First-principles data

Q: What does r²SCAN give for InCdBiCl$_{6}$ in P312, #149?
A: The hole conductivity effective mass (directional harmonic mean) is 0.886 mₑ.

Q: What does PBEsol give for HgMg$_{3}$Se$_{3}$Te in P3m1, #156?
A: The hole conductivity effective mass (directional harmonic mean) is 0.209 mₑ, the G$_{H}$ is 13.31 GPa, the Young's modulus (Voigt–Reuss–Hill average) is 36.28 GPa, the C$_{11}$ is 65.81 GPa and the C$_{12}$ is 38.98 GPa.

Q: What does r²SCAN give for RbLiNa2SeS in Imm2?
A: The hole conductivity effective mass (directional harmonic mean) is 0.925 mₑ.

Q: What does r²SCAN+SOC give for Cs4TlI4Cl in I4 (remark: doubtful)?
A: The hole conductivity effective mass (directional harmonic mean) is 4.326 mₑ.

Q: What does r²SCAN give for Sc$_{2}$InAlN$_{4}$ in C2/m, #12?
A: The hole conductivity effective mass (directional harmonic mean) is 0.656 mₑ.

Q: What does optB86b-vdW give for Li$_{3}$AsO$_{4}$ in I$\bar{4}$2m, #121 (remark: doubtful)?
A: The hole conductivity effective mass (directional harmonic mean) is 7.799 mₑ.

Q: What does r²SCAN give for MgSiO3 in Ibam?
A: The hole conductivity effective mass (directional harmonic mean) is 2.147 mₑ.

Task: estimate the r²SCAN+D3(BJ)-ATM result for Na$_{2}$Li$_{2}$ZrO$_{4}$ in C2/m, #12 (remark: doubtful).
Answer: hole conductivity effective mass (directional harmonic mean) 1.484 mₑ

Task: estimate the PBEsol result for K$_{2}$BaS$_{2}$ in I4/mmm, #139.
Answer: hole conductivity effective mass (directional harmonic mean) 6.817 mₑ

Task: estimate the rVV10 result for AuS2Br in C2221 (remark: doubtful).
Answer: hole conductivity effective mass (directional harmonic mean) 1.762 mₑ

Q: What does PBEsol+D3(BJ) give for Cd$_{2}$HgSeTe$_{2}$ in C2, #5?
A: The hole conductivity effective mass (directional harmonic mean) is 0.421 mₑ.

Task: estimate the PBEsol+D3(BJ) result for CaAg2Te2 in P-3m1.
Answer: hole conductivity effective mass (directional harmonic mean) 0.230 mₑ

Q: What does SOGGA11 give for MgGa$_{2}$SnO$_{6}$ in P$\bar{3}$m1, #164?
A: The hole conductivity effective mass (directional harmonic mean) is 1.454 mₑ.

Q: What does rVV10 give for LaYLuF$_{3}$Br$_{6}$ in Cm, #8 (remark: doubtful)?
A: The hole conductivity effective mass (directional harmonic mean) is 1.539 mₑ.

Task: estimate the PBEsol result for PbCd5Te2S4 in P1.
Answer: hole conductivity effective mass (directional harmonic mean) 0.816 mₑ, G$_{H}$ 10.01 GPa, Young's modulus (Voigt–Reuss–Hill average) 27.58 GPa, maximum zone-centre vibrational frequency of the computational cell 284.1 cm-1, mixing energy relative to PbCd$_{5}$S$_{6}$ and PbCd$_{5}$Te$_{6}$ in the R3 structure 2.758 meV per atom and ν$_{H}$ 0.378

Task: estimate the r²SCAN+D3(BJ)-ATM result for SrSn$_{3}$O$_{4}$ in P$\bar{6}$2c, #190.
Answer: hole conductivity effective mass (directional harmonic mean) 0.891 mₑ

Q: What does r²SCAN+D3(BJ) give for HfSe$_{2}$IBr in C2, #5?
A: The hole conductivity effective mass (directional harmonic mean) is 1.745 mₑ, the maximum zone-centre vibrational frequency of the computational cell is 316.1 cm-1 and the mixing energy relative to HfSe$_{2}$I$_{2}$ and HfSe$_{2}$Br$_{2}$ in the C2/m structure is 9.993 meV per atom.

Task: estimate the r²SCAN result for Ag$_{3}$SbSe$_{3}$ in R3c, #161.
Answer: hole conductivity effective mass (directional harmonic mean) 0.394 mₑ

Task: estimate the r²SCAN result for BaSr$_{2}$Al$_{3}$Sn$_{3}$H$_{3}$ in R3, #146.
Answer: hole conductivity effective mass (directional harmonic mean) 0.192 mₑ

Task: estimate the LDA result for half-Heusler ZrRhBi.
Answer: hole conductivity effective mass (directional harmonic mean) 0.350 mₑ

Task: estimate the r²SCAN result for Tl3VSe3S in R3m (remark: doubtful).
Answer: hole conductivity effective mass (directional harmonic mean) 0.843 mₑ

Task: estimate the LDA result for TlMgGaCl$_{6}$ in P312, #149.
Answer: hole conductivity effective mass (directional harmonic mean) 0.627 mₑ

Task: estimate the LDA result for CsNa2LaCl6 in R3 (remark: doubtful).
Answer: hole conductivity effective mass (directional harmonic mean) 2.358 mₑ

Q: What does LDA give for SrCaSn2N4 in P4mm (remark: doubtful)?
A: The hole conductivity effective mass (directional harmonic mean) is 0.785 mₑ.

Q: What does r²SCAN give for CsKSe in P4$_{2}$/mmc, #131?
A: The hole conductivity effective mass (directional harmonic mean) is 1.980 mₑ, the G$_{H}$ is 4.49 GPa, the Young's modulus (Voigt–Reuss–Hill average) is 12.25 GPa, the C$_{11}$ is 22.33 GPa and the C$_{12}$ is 12.95 GPa.

Task: estimate the PBEsol result for InAl$_{3}$As$_{2}$SbP in Pm, #6.
Answer: hole conductivity effective mass (directional harmonic mean) 0.173 mₑ, G$_{H}$ 33.50 GPa, Young's modulus (Voigt–Reuss–Hill average) 85.62 GPa, ν$_{H}$ 0.278 and Vickers hardness (empirical model) 5.058 GPa

Task: estimate the r²SCAN result for Ga$_{4}$AlSbAs$_{4}$ in R3m, #160 (remark: doubtful: the gap is so narrow that the bands may be inverted).
Answer: hole conductivity effective mass (directional harmonic mean) 0.136 mₑ

Q: What does PBEsol give for KLi$_{2}$P in R$\bar{3}$m, #166?
A: The hole conductivity effective mass (directional harmonic mean) is 0.416 mₑ, the G$_{H}$ is 17.34 GPa, the Young's modulus (Voigt–Reuss–Hill average) is 41.82 GPa, the C$_{11}$ is 86.29 GPa and the C$_{12}$ is 12.64 GPa.

Q: What does r²SCAN give for KNa2CaH5 in Immm (remark: doubtful)?
A: The hole conductivity effective mass (directional harmonic mean) is 1.564 mₑ.

Q: What does SCAN+rVV10 give for K$_{3}$BiF$_{6}$ in R3, #146 (remark: doubtful)?
A: The hole conductivity effective mass (directional harmonic mean) is 6.815 mₑ.

Q: What does r²SCAN+rVV10 give for NaPbIrH6 in F-43m (remark: doubtful)?
A: The hole conductivity effective mass (directional harmonic mean) is 2.154 mₑ.

Task: estimate the r²SCAN result for half-Heusler ZrPdGe.
Answer: hole conductivity effective mass (directional harmonic mean) 0.469 mₑ